DFT results

PET-MAD-S 1.6 (machine-learned potential) predicts that Nb₃AlN (#63) (in the unit cell of Nb₃GaN) has a shear modulus (Hill average) of 108.3 GPa, a Young's modulus (Hill average) of 276.7 GPa, a Poisson's ratio (Hill average) of 0.277, a longitudinal speed of sound in a polycrystal of 6.909 km/s, a transverse speed of sound in a polycrystal of 3.838 km/s and an elastic Debye temperature of 522.7 K.